| formula | space group | method | calculated density [g cm⁻³] | energy relative to the most stable decomposition products [meV/atom] | cohesive energy (E_coh) [eV per atom] | Fermi-level density of states [per eV per atom] |
|---|---|---|---|---|---|---|
| orthorhombic TlTh₂Te₆ | Immm, #71 | r²SCAN+rVV10 | 7.59 | -24 | 4.44 | 0.09 |